When BaTiTeO6 (P312) is calculated with DFT-PBE, the volume is 15.6 Å³/atom.

When Li2Cd2Se3 (P4_2/nmc) is calculated with DFT (r2SCAN), the density is 4.65 g/cm³, the energy above competing phases is 38 meV/atom and the cohesive energy is 2.85 eV/atom.

When As2O3 (C2) is calculated with r2SCAN+D4, the density is 3.63 g/cm³ and the energy above competing phases is 26 meV/atom. When As2O3 (arsenolite, Fd-3m) is measured, the density is 3.87 g/cm³ (298 K, X-ray density).

When MnRuVO6 (P312) is calculated with r2SCAN+U, the net moment is 0.22 μB/atom.

When Cs3Au3Sb2 (R-3m) is calculated with r2SCAN+rVV10, the volume is 35.9 Å³/atom.

When YMnRu (Imma) is calculated with DFT (r2SCAN), the largest atomic moment is 3.58 μB, the magnetisation is 0.00 T, the size of the spin polarisation at Fermi level is 0.0 % and the lead of parallel spins over the best other order is -133 meV per magnetic atom.

We ran DFT-PBE on MgAu3 (I4/mmm) and found that its net moment is 0.00 μB/atom.

When FeVO3 (R3c) is calculated with DFT (r2SCAN), the density is 5.17 g/cm³, the energy above competing phases is 21 meV/atom, the cohesive energy is 5.74 eV/atom and the states at Fermi level is 0.25 per eV per atom.